Computed values

When BaMn2Sn2 [I4/mmm] (+2.25% shear, axes [100] and [001]) is calculated with DFT-HSE06, the theoretical energy band gap is 0.00 eV.

We ran DFT-r2SCAN on tetragonal KN3 (-1% strain applied along the [100] axis) and found that its theoretical energy band gap is 4.67 eV.

When Sc3ZnAl2 [P4/mmm] (-3% (110) biaxial strain) is calculated with HSEsol, the theoretical energy band gap is 0.00 eV.

When LiAg3TiSe2S2 [Cmm2] is calculated with DD-RSH-CAM, the theoretical energy band gap is 2.87 eV.